Simulation summary

DFT (r2SCAN) predicts that Al₃Hf₂NiPt₂Zr (space group Amm2, No. 38) has an average Bader volume of Hf of 13.6 Å3, an average Bader volume of Zr of 13.7 Å3, an average Bader volume of Ni of 25.2 Å3, an average Bader volume of Pt of 28.9 Å3 and an average Bader volume of Al of 9.3 Å3.

r2SCAN+rVV10 gives Cs₅H₃I₂ (space group C2/m, No. 12) an average Bader volume of Cs of 42.4 Å3, an average Bader volume of H of 22.1 Å3 and an average Bader volume of I of 61.3 Å3.

r2SCAN+rVV10 gives Br₁₂IrY₇ (space group R3̄, No. 148) an average Bader volume of Y of 16.1 Å3, an average Bader volume of Ir of 39.9 Å3 and an average Bader volume of Br of 38.6 Å3.

r2SCAN+U gives MnO₆OsSb₂ (space group P2₁/c, No. 14) an average Bader volume of Mn of 10.3 Å3, an average Bader volume of Os of 12.0 Å3, an average Bader volume of Sb of 15.4 Å3 and an average Bader volume of O of 11.9 Å3.

DFT (r2SCAN) predicts that La5Zr3N8 (space group R-3m) has an average Bader volume of La of 19.1 Å3, an average Bader volume of Zr of 12.1 Å3 and an average Bader volume of N of 14.6 Å3.

DFT (r2SCAN) gives Gd2Ti2O5S2 (space group I4/mmm) an average Bader volume of Gd of 14.4 Å3, an average Bader volume of Ti of 7.4 Å3, an average Bader volume of O of 14.5 Å3 and an average Bader volume of S of 23.6 Å3.

DFT (r2SCAN) predicts that Cu₄SSeTe₂ (space group I4̄2m, No. 121) has an average Bader volume of Cu of 14.7 Å3, an average Bader volume of Te of 31.9 Å3, an average Bader volume of Se of 26.5 Å3 and an average Bader volume of S of 23.0 Å3.

DFT (r2SCAN) predicts that AsSe₅Y₆ (space group C2/m, No. 12) has an average Bader volume of Y of 16.1 Å3, an average Bader volume of As of 32.8 Å3 and an average Bader volume of Se of 32.0 Å3.

DFT (r2SCAN) predicts that NTa₃Zn₂ (space group P4₁32, No. 213) has an average Bader volume of Ta of 15.1 Å3, an average Bader volume of Zn of 14.4 Å3 and an average Bader volume of N of 9.9 Å3.

DFT (r2SCAN) gives Au₄Ga₄La₃ (space group Immm, No. 71) an average Bader volume of La of 22.8 Å3, an average Bader volume of Au of 27.3 Å3 and an average Bader volume of Ga of 18.4 Å3.

DFT (r2SCAN) predicts that AgKO₇S₂ (space group P1̄, No. 2) has an average Bader volume of K of 19.9 Å3, an average Bader volume of Ag of 19.0 Å3, an average Bader volume of S of 3.8 Å3 and an average Bader volume of O of 15.8 Å3.

DFT (r2SCAN) predicts that O₈P₂Pb₃ (space group C2/c, No. 15) has an average Bader volume of Pb of 22.2 Å3, an average Bader volume of P of 2.9 Å3 and an average Bader volume of O of 15.7 Å3.

r2SCAN+U predicts that CuMnO₈Pu₂ (space group Cmmm, No. 65) has an average Bader volume of Cu of 9.6 Å3, an average Bader volume of Mn of 7.2 Å3, an average Bader volume of Pu of 14.6 Å3 and an average Bader volume of O of 12.3 Å3.

DFT (r2SCAN) predicts that Ba2Pd4ZnSb3 (space group P-4m2) has an average Bader volume of Ba of 25.7 Å3, an average Bader volume of Pd of 22.5 Å3, an average Bader volume of Zn of 16.9 Å3 and an average Bader volume of Sb of 26.0 Å3.

DFT (r2SCAN) predicts that FrSb(PO4)2 (space group P-3) has an average Bader volume of Fr of 42.2 Å3, an average Bader volume of Sb of 8.4 Å3, an average Bader volume of P of 2.9 Å3 and an average Bader volume of O of 16.2 Å3.

DFT (r2SCAN) gives P₂Rh₈Y (space group C2/m, No. 12) an average Bader volume of Y of 14.1 Å3, an average Bader volume of Rh of 15.4 Å3 and an average Bader volume of P of 12.3 Å3.

DFT (r2SCAN) predicts that SrAgGaAl2 (space group Imm2) has an average Bader volume of Sr of 19.3 Å3, an average Bader volume of Ag of 25.6 Å3, an average Bader volume of Ga of 27.4 Å3 and an average Bader volume of Al of 17.7 Å3.

r2SCAN+rVV10 predicts that Cs₂Cu₂S₄Ti (space group P4₂/mcm, No. 132) has an average Bader volume of Cs of 33.3 Å3, an average Bader volume of Cu of 14.1 Å3, an average Bader volume of Ti of 9.6 Å3 and an average Bader volume of S of 28.2 Å3.

r2SCAN+rVV10 predicts that Ba₂Bi₅Zn (space group I4mm, No. 107) has an average Bader volume of Ba of 28.5 Å3, an average Bader volume of Zn of 24.2 Å3 and an average Bader volume of Bi of 38.3 Å3.

r2SCAN+rVV10 gives Ba₂NpRbS₅ (space group Immm, No. 71) an average Bader volume of Rb of 31.4 Å3, an average Bader volume of Ba of 28.4 Å3, an average Bader volume of Np of 17.6 Å3 and an average Bader volume of S of 35.1 Å3.

r2SCAN+rVV10 gives H₁₈N₆S₇Sb₄Zn (space group P1̄, No. 2) an average Bader volume of Zn of 9.6 Å3, an average Bader volume of Sb of 24.8 Å3, an average Bader volume of N of 16.0 Å3, an average Bader volume of H of 4.0 Å3 and an average Bader volume of S of 30.9 Å3.

r2SCAN+rVV10 gives O₄Ru (space group C2/c, No. 15) an average Bader volume of Ru of 11.0 Å3 and an average Bader volume of O of 15.2 Å3.

r2SCAN+rVV10 gives AuCl₃Tl (space group C2/m, No. 12) an average Bader volume of Tl of 32.4 Å3, an average Bader volume of Au of 23.0 Å3 and an average Bader volume of Cl of 26.8 Å3.

r2SCAN+U predicts that Cu₂F₈InK (space group I422, No. 97) has an average Bader volume of K of 16.8 Å3, an average Bader volume of Cu of 10.7 Å3, an average Bader volume of In of 10.6 Å3 and an average Bader volume of F of 13.2 Å3.